First-principles data

We ran hybrid DFT (HSE06) on the P–Li complex (P_N–Li_Ga) in gallium nitride (charge -1, spin 1/2, about C3v symmetry, nucleus: Ga with 3 N at 1.93 to 1.95 Å and 1 P at 2.24 Å, 2.24 Å from the atom with the most spin, mean of 3 alike) (remark: the isotropic part lacks core polarization) and found that its A_iso(⁶⁹Ga) is -21.6 MHz and its dipolar hyperfine coupling T(⁶⁹Ga) (A∥ = A_iso + 2T) is 5.18 MHz.